DFT results

An inhibitor layer of pinacolborane (bound by HBpin → BC6H12O2* + ½ H2) on clean molybdenum (110) surface (supercell area of 1.54 nm²) was studied in rev-vdW-DF2//r²SCAN+rVV10 (remark: r2SCAN+rVV10 missed its lab check on layers' densities and losses; this form may be reached only by further steps), where its differential reaction energy per molecule between coverages of 0 and 0.7 nm⁻² equals -1.89 eV, its differential reaction energy per molecule between coverages of 0.7 and 1.3 nm⁻² equals -1.93 eV, its differential reaction energy per molecule between coverages of 1.3 and 2 nm⁻² equals -1.71 eV and its differential reaction energy per molecule between coverages of 2 and 2.6 nm⁻² equals -1.87 eV.
An inhibitor layer of 1-octanethiol (bound by OctSH → C8H17S* + ½ H2) on clean TiN(100) surface (supercell area of 1.78 nm²) was studied in RPBE//r²SCAN+rVV10 (remark: r2SCAN+rVV10 missed its lab check on layers' densities and losses), where its differential reaction energy per molecule between coverages of 0 and 0.6 nm⁻² equals 0.05 eV, its differential reaction energy per molecule between coverages of 0.6 and 1.1 nm⁻² equals 0.29 eV, its differential reaction energy per molecule between coverages of 1.1 and 1.7 nm⁻² equals 1.08 eV, its differential reaction energy per molecule between coverages of 1.7 and 2.2 nm⁻² equals -0.41 eV, its differential reaction energy per molecule between coverages of 2.2 and 3.4 nm⁻² equals -0.29 eV and its differential reaction energy per molecule between coverages of 3.4 and 3.9 nm⁻² equals 0.36 eV.
An ordered monolayer of the carboxylic acid C9H18O2 (R-COOH → RCOO* + ½ H2, R = octyl) on bare Cu(100) substrate was studied in optB88-vdW on rev-vdW-DF2 geometries (remark: not checked against measurements; a small difference, which magnifies errors), where its ΔE per added molecule (3.94 → 4.51 molecules/nm², ΔE < 0 favorable) equals -2.0 eV and its ΔE per added molecule (4.51 → 5.26 molecules/nm², ΔE < 0 favorable) equals -2.0 eV.
Within BEEF-vdW on rev-vdW-DF2 geometries, an ordered monolayer of the phosphonic acid C12H11O3P (R-PO(OH)2 → RPO3H* + H*, R = biphenyl-4-yl, H* on a surface anion) on bare (0001)-oriented α-Al2O3 substrate (remark: not checked against measurements; a small difference, which magnifies errors; at one density or more, protons moved, so the layer isn't quite the equation's product; at one density or more, includes a rearrangement of the surface) is found to have a ΔE per added molecule (2.56 → 3.41 molecules/nm², ΔE < 0 favorable) of -1.4 eV and a ΔE per added molecule (3.41 → 5.11 molecules/nm², ΔE < 0 favorable) of -2.0 eV.
An inhibitor layer of (3-aminopropyl)triethoxysilane (bound by APTES + H* → SiC7H18NO2* + C2H6O) on methylated a-SiO2 (SiOCH model) with 2.8 Si-CH3 and 1.4 OH per nm² (supercell area of 1.45 nm²) was studied in HSE06-D3(BJ)//r²SCAN+rVV10 (remark: r2SCAN+rVV10 missed its lab check on layers' densities and losses; another form might fill its gaps; one patch of a glass that a learned potential made; the slab may have a lower form; this layer may not form), where its differential reaction energy per molecule between coverages of 0 and 0.7 nm⁻² equals -1.10 eV and its differential reaction energy per molecule between coverages of 0.7 and 1.4 nm⁻² equals 0.31 eV.
Within optB88-vdW on rev-vdW-DF2 geometries, an ordered monolayer of the carboxylic acid C12H24O3 (R-COOH → RCOO* + H*, R = 11-hydroxyundecyl, H* on a surface anion) on bare monoclinic HfO2(-111) (remark: not checked against measurements; a small difference, which magnifies errors) is found to have a ΔE per added molecule (2.29 → 4.58 molecules/nm², ΔE < 0 favorable) of -3.2 eV.
An ordered monolayer of the carboxylic acid C7H5F9O2 (R-COOH → RCOO* + H*, R = 1H,1H,2H,2H-perfluorohexyl, H* on a surface anion) on pristine Cu2O(111) was studied in BEEF-vdW on rev-vdW-DF2 geometries (remark: not checked against measurements; a non-stoichiometric surface may be more stable; a small difference, which magnifies errors; at one density or more, protons moved, so the layer isn't quite the equation's product; at one density or more, includes a rearrangement of the surface), where its ΔE per added molecule (1.61 → 2.15 molecules/nm², ΔE < 0 favorable) equals -1.4 eV and its ΔE per added molecule (2.15 → 3.23 molecules/nm², ΔE < 0 favorable) equals -1.9 eV.
Within BEEF-vdW on rev-vdW-DF2 geometries, an ordered monolayer of the carboxylic acid C12H24O2 (R-COOH → RCOO* + ½ H2, R = undecyl) on bare W(110) substrate (remark: not checked against measurements; a small difference, which magnifies errors) is found to have a ΔE per added molecule (4.04 → 4.72 molecules/nm², ΔE < 0 favorable) of -3.1 eV.